Computed values

Q: What does r2SCAN+rVV10 give for a neutral native Si interstitial (Si$_{\mathrm{i}}$) in HfTaSi$_{2}$ (R$\bar{3}$m) (simulation box of 28 atoms)?
A: The mean density of states in a window of roughly ±0.4 eV centred on E$_{F}$ is 0.448 states/eV per atom.